According to r²SCAN, a NbMgBa2O6(210) slab [Fm-3m] has an E_vac − EF of 5.24 eV. At the r²SCAN level, FeCu2SiSe4 [I-42m] shows a crystallographic density Dx of 5.20 g/cc, an energy relative to competing phases of 19 meV per atom and a cohesive energy per atom of 3.78 eV/atom. At the r2SCAN+U level, FeNaKGeO4 [I-4] (remark: the magnetic order is undecided) shows a maximum local magnetic moment of 3.38 μB, a net magnetization of 0.42 T and an energy by which FM order is favored over the best competing order of 0.0 meV per magnetic atom. At the r2SCAN+rVV10 level, HgLi4P2 [Cc] shows a shear modulus G of 37 GPa and a modulus of elasticity of 89 GPa. According to r²SCAN, Al2CN [Pm] has a cell volume per atom of 11.3 Å^3/atom. At the r²SCAN level, Mo3CsS3 [P63/m] shows a ΔEf of -0.98 eV/atom. According to r²SCAN, L10 FeNi [P4/mmm] has a crystallographic density Dx of 8.52 g/cc, an energy relative to competing phases of -8 meV per atom, a cohesive energy per atom of 4.76 eV/atom and a DOS at EF of 0.61 per eV per atom. When FeNi (tetrataenite, P4/mmm) is measured, the density is 8.275 g/cm³ (calculated from cell). According to Meep, on r2SCAN with the gap of HSE06, SnGe6Si [I-42m] has a wire grid polarizer contrast ratio at 365 nm of 48.1 dB and an optical transmission through the wire-grid polarizer (WGP) at 365 nm of 56 %. At the Boltzmann equation in r2SCAN level, AlSbO4 [I41md] (temperature: 300) shows a κl,avg (300 K, phonon BTE, r2SCAN) of 28.55 W/m·K, a lattice contribution to the thermal conductivity along the least conducting axis at 300 K, calculated by solving the BTE with the r²SCAN functional of 27.23 W/m·K, a ratio of κL in the most conductive direction to that in the least conductive at 300 K (Boltzmann transport, r²SCAN) of 1.15, an average frequency-normalised phonon linewidth at 300 K (Boltzmann transport, r2SCAN) of 0.74 % and a wave-like tunneling fraction of the lattice thermal conductivity at 300 K from the Boltzmann transport equation with r2SCAN of 1.83 %. At the HSE06 level, Ag2GaVO10As2 [Pna21] shows a calculated minimum vertical gap between the valence and conduction bands of 3.09 eV. At the a photodiode's simulation (drift-diffusion, with HSE06's gap and AMSET on r2SCAN's bands) level, β-CuSCN [P63mc] (remark: for evenly absorbed light, since the calculation absorbs none) shows a photodetector bandwidth of 1.55 GHz and a photodiode saturation current density of 208.0 A/cm². At the r2SCAN with the coupling to phonons level, Nb3TaC4 [Pm-3m] shows an electronic heat capacity coefficient γel (r2SCAN functional) of 12.66 mJ/(mol K²).